Simulation summary

GGA-PBE run on rhombohedral ordered Na₀.₅Li₀.₅BiF₆ in R3̄m finished: crystallographic density D_x = 3.729 g/cc, mean nearest-neighbour (NN) spacing = 2.052 Å, lattice constant a = 5.916 Å, length of lattice vector c = 29.78 Å, mean Bi-site bond distance (CN = 6) = 2.033 Å
r²SCAN run on tetragonal ordered KCuSe₀.₅Te₀.₅ in P4mm finished: crystallographic density D_x = 4.559 g/cc, mean nearest-neighbour (NN) spacing = 2.862 Å, lattice constant a = 4.447 Å, length of lattice vector c = 7.588 Å, mean K-site bond distance (CN = 9) = 3.388 Å